1. CsAgH2 (I-42d): G0W0@r2SCAN calculated Eg,dir − Eg (G0W0, no excitonic effects) 0.00 eV
2. K2ReI6 (P21/c): r²SCAN calculated bandgap 1.6 eV
3. Li2Mn2O5 (C2, monoclinic): r2SCAN+U largest local moment 2.62 μB, saturation magnetic polarisation Js 0.85 T, FM stabilisation energy against the most favourable competing order 2 meV per magnetic atom
4. (C4H6O4)(Br2) (P-1, triclinic): r2SCAN+D4 mass density 2.22 g cm⁻³